Q: What does DFT-r2SCAN give for Zn substituting for Hg in Cd3HgS4 (P-43m) (1 in 4)?
A: The calculated largest energy gap near the Fermi level is 1.185 eV and the calculated E_LUMO − E_HOMO is 1.185 eV.

Task: estimate the PET-MAD-S 1.6 (machine-learned potential) result for CdZn4SSe4 (I-4m2).
Answer: V/N 23 Å3/atom

Q: What does SevenNet-0 (machine-learned potential) give for FePt4Pd4 (I4/mmm)?
A: The enthalpy of formation is -0.1 eV atom⁻¹.

Task: estimate the DFT-HSE06 result for RuRh4Al5 (P4/mmm).
Answer: mean density of states in a window of roughly ±0.4 eV centred on E_F 0.164 states/eV per atom